{"formula": "Co3Ge", "sg": "#221", "xc": "rSCAN", "electronic density of states near the Fermi level (within about 0.2 eV) [states/eV per atom]": 1.537, "average vF [10⁵ m/s]": 2.224, "spin polarization P close to the Fermi level [%]": -72.19, "maximum atom-resolved spin moment [Bohr magnetons]": 1.639}
{"formula": "Au4ZnSc", "sg": "#65", "xc": "DFT (PBEsol)", "electronic density of states near the Fermi level (within about 0.2 eV) [states/eV per atom]": 0.465, "ħω_p (directional average) [eV]": 5.662, "direction-averaged ρλ [10⁻¹⁶ Ω m²]": 11.29}
{"formula": "SnPdBaSi2", "sg": "#107", "case": "sheared by +4.5% between the [001] and [110] axes", "xc": "HSE06 hybrid DFT", "electronic density of states near the Fermi level (within about 0.2 eV) [states/eV per atom]": 0.305, "E_strained − E_unstrained [meV/atom]": 6.756, "shear component of the stress tensor [GPa]": 2.112}
{"formula": "La4O", "sg": "#221", "case": "(110) biaxial strain, ε = -0.8%", "xc": "TM", "electronic density of states near the Fermi level (within about 0.2 eV) [states/eV per atom]": 1.084, "E_strained − E_unstrained [meV/atom]": 1.442, "average in-plane stress (tensile positive) [GPa]": -0.892}
{"formula": "WGeSi", "sg": "#189", "case": "in the unit cell of RuGeSi", "xc": "HSE06 hybrid DFT", "remark": "doubtful", "electronic density of states near the Fermi level (within about 0.2 eV) [states/eV per atom]": 0.415}
{"formula": "2Ha-TaSe2", "xc": "rev-vdW-DF2", "electronic density of states near the Fermi level (within about 0.2 eV) [states/eV per atom]": 0.832}
{"formula": "Heusler Co2MnSi", "sg": "#225", "case": "(001) biaxial strain, ε = +0.5%", "measured": "unstrained Co2MnSi (Heusler, Fm-3m): ordered moment 3.57 μB (for Mn)", "xc": "r2SCAN meta-GGA", "electronic density of states near the Fermi level (within about 0.2 eV) [states/eV per atom]": 0.281, "average vF [10⁵ m/s]": 5.612, "spin polarization P close to the Fermi level [%]": 98.80, "maximum atom-resolved spin moment [Bohr magnetons]": 3.156, "E_strained − E_unstrained [meV/atom]": 0.534, "average in-plane stress (tensile positive) [GPa]": 1.628}
{"formula": "ZrCuPdAl", "sg": "F-43m", "xc": "r2SCAN meta-GGA", "electronic density of states near the Fermi level (within about 0.2 eV) [states/eV per atom]": 0.379, "average vF [10⁵ m/s]": 4.715, "ħω_p (directional average) [eV]": 3.834, "direction-averaged ρλ [10⁻¹⁶ Ω m²]": 17.27}